DFT results

At the HSE level, P(Si)-Va(Si) in 3C-SiC (3C polytype, charge 0, spin 3/2, about Cs symmetry, nucleus: C with 3 Si at 1.84 Å, with the most spin) shows a ¹³C isotropic hyperfine parameter a_iso of 41.5 MHz, a dipolar ¹³C hyperfine coupling constant T (A∥ = a_iso + 2T) of 19.6 MHz, a Voronoi spin population of the atom of 0.687 electrons, an integrated s spin density inside the atomic PAW sphere of 0.029 electrons and a PAW-sphere p spin population of the atom of 0.338 electrons.